First-principles data

We ran PBEsol on r2SCAN+rVV10 geometries on a substrate-free HfO2 film 3 cation layers thick, cut parallel to the (101) plane of the monoclinic P21/c crystal (without adsorbed species) (remark: not checked against measurements; the film left that phase as it relaxed, and what it became depends on the search) and found that its slab energy in excess of the bulk crystal divided by the total area of both surfaces is 1.494 J m-2, its relative energy with the bulk monoclinic (P21/c) phase set to zero is 1269.4 meV per cation and its absolute value of the vacuum-level discontinuity across the film is 0.00 eV.
When the isolated neutral Li–Pt diatomic system (lowest state found, referenced to the free atoms) is calculated with scalar-relativistic Hartree-Fock (remark: not checked against measurements; lacks spin-orbit coupling, which matters here), the interatomic potential at 1.3 Å is 7.713 eV, the interatomic potential at 1.4 Å is 5.169 eV, the interatomic potential at 1.5 Å is 3.458 eV, the interatomic potential at 1.6 Å is 2.001 eV and the interatomic potential at 1.8 Å is 0.084 eV.
We ran optB88-vdW//rev-vdW-DF2 on Al(iPr-amd)Cl2* → AlCl2* + iPr-amd* on Al/Co-terminated CoAl(110) (iPr-amd: N,N'-diisopropylacetamidinate) (remark: the same calculation in rev-vdW-DF2 missed its lab check; the program warned about an electronic state) and found that its reaction barrier measured from the adsorbed reactant is 0.07 eV.
We ran ωB97X-D3(BJ) on gaseous HSO2⁺ (singlet, rearranged, cation of: hydridodioxosulfur) and found that its zero-point vibrational energy is 0.503 eV.
We ran PBEsol on the band of the antisymmetric Si-H stretch of SiH2 bonded to two Si (one mode per cell) at the reacting site after the step SiH2(g) → SiH2* (at the two atoms of one dimer (bare Si and bare Si)) on clean Si(001)-2×1 (2.4 nm² cell) (remark: the product may have lower forms) and found that its harmonic frequency is 2151 cm⁻¹.
We ran RPBE on ordinary In–O bond in the vicinity of the interface of amorphous Al2O3 on amorphous InGaZnO4 (3.3 Å into the amorphous InGaZnO4 from interface 2, total charge 0, reaction: In-O + H2O → In-OH + H-O) (remark: one path at one site in one model; may include a change elsewhere in the stack; the products have a lower arrangement; not checked against measurements) and found that its reverse reaction barrier is 0.00 eV and its reaction energy ΔEr (EFS − EIS) is 0.61 eV.
We ran TASK on r2SCAN geometries on InP (F-43m) with Mg on 1.56% of the In sites (3.1×10²⁰ cm⁻³) (periodic array of neutral dopants, at the undoped r2SCAN+rVV10 lattice, no spin-orbit coupling) (remark: the same calculation in HSE06 missed its lab check) and found that its calculated dopant-induced band-gap change ΔEg between host-derived band edges is 0.017 eV.
We ran HSE06 ΔSCF on r2SCAN geometries on the (N_{O} + Va_{O}) complex in cubic Y2O3 (#206) (charge +1, atom: O with 4 Y at 2.23 to 2.40 Å, 2.8 Å from the defect) (remark: such values missed their lab check) and found that its ΔEB(O 1s) relative to the perfect crystal is 0.56 eV.
We ran B2GP-PLYP-D3(BJ)//ωB97X-D3(BJ) on the gas-phase dissociative ionization e⁻ + SbH2Cl → SbH2⁺ + Cl + 2 e⁻ (remark: not checked against measurements) and found that its thermochemical onset at 0 K is 11.77 eV.
We ran r2SCAN+rVV10 on a 3-layer WSe2 slab with the stacking sequence AbA-CaC-AbA (stacking notation starts at the bottom, capitals mark anions) and found that its van der Waals gap between the facing atomic planes of layers 1 and 2 from the bottom is 3.281 Å and its van der Waals gap between the facing atomic planes of layers 2 and 3 from the bottom is 3.281 Å.
We ran r2SCAN-D4//ωB97X-D3(BJ) on the gas-phase reaction Hf(CH3)2Cp2 + C6H5OH → Hf(OC6H5)(CH3)2Cp + CpH (second reactant: a molecular model of a phenolic hydroxyl; surface modeled: an oxidised carbon mask, or a resist) (remark: not checked against measurements; part of the path wasn't followed, so the barrier may be higher) and found that its Δ‡H at 298 K (singlet PES, referenced to separated reactants) is 56.1 kJ mol⁻¹.
We ran r²SCAN on Cl at the Σ13 (510)[001] symmetric tilt grain boundary in bcc Mo (1.32 solute atoms per nm²) (remark: this method missed its lab check) and found that its most negative segregation energy among the sites, from the most stable site in bulk Mo (negative = attractive) is -2.56 eV.